a-InGaZnO4 (low density, 4.75 g/cc), O atom (bonded to 4 Zn; 2.94 Å from the defect) at an O vacancy (charge +2; the missing O was bonded to 1 In, 1 Ga and 1 Zn; nearest metals Zn at 2.0 Å, In at 2.3 Å, Ga at 2.9 Å, Zn at 3.2 Å and Ga at 3.3 Å) | DFT (r2SCAN) (remark: not checked against measurements; a learned potential made the glass; without the cell's charged background, about 0.2 eV higher per unit of positive charge; with the core hole its sign may differ) | initial-state O 1s binding-energy shift (relative to its element's mean in the defect-free film): 0.26 eV | initial-state O 1s binding-energy shift (relative to the same atom without the defect): 0.32 eV